DFT results

When MgLa2Pd3As4 [P-4m2] is calculated with OFR2, the average DOS within approximately ±0.4 eV of the Fermi level is 0.343 states/eV per atom.
We ran DFT (r2SCAN) on B substituting for C (site 4 of 4) in Hf5Ta2C7 [C2/m] (1 in 21) and found that its average DOS within approximately ±0.4 eV of the Fermi level is 0.207 states/eV per atom.